Calculated properties

Crystal  Symmetry  Case  Method  Remark  Result
PX-phase lead titanate  -  +2% isotropic strain within the (001) plane  DFT-PBEsol  -  hole eff. mass (directional harmonic avg.) 1.117 m_0; elastic strain energy 2.465 meV per atom; mean in-plane stress (negative in compression) 1.607 GPa
AlO6ScY2  I4/m  at 4 GPa  DFT-PBE  doubtful  hole eff. mass (directional harmonic avg.) 1.064 m_0
O8Si3Sn  Fmm2  -  DFT-PBE  doubtful  hole eff. mass (directional harmonic avg.) 1.903 m_0
NaLaSn2O6  Pmm2  -  DFT-PBE  doubtful  hole eff. mass (directional harmonic avg.) 2.005 m_0
Br6Pb2Zn  I4/mmm  -  DFT (LDA)  -  hole eff. mass (directional harmonic avg.) 0.879 m_0
Rb2Te (rubidium telluride)  P63/mmc  at 6 GPa  DFT (LDA)  -  hole eff. mass (directional harmonic avg.) 0.342 m_0
Zn5S4Se  R3m  at 3 GPa  DFT-PBEsol  -  hole eff. mass (directional harmonic avg.) 0.391 m_0
Sr2ZrSnO6  P4/m  +2% biaxial strain in the (001) plane  LAK  -  hole eff. mass (directional harmonic avg.) 1.211 m_0
GaInLi2O4  P-6m2  -  AM05  -  hole eff. mass (directional harmonic avg.) 1.475 m_0
HfSe8TiZr2  P-42m  -  DFT-r2SCAN  doubtful  hole eff. mass (directional harmonic avg.) 0.291 m_0
O6Pb2SnTi  P4mm  -  DFT-PBE  -  hole eff. mass (directional harmonic avg.) 0.644 m_0
rock-salt AgCl  Fm-3m  +0.5% biaxial strain in the (001) plane  TASK  -  hole eff. mass (directional harmonic avg.) 0.659 m_0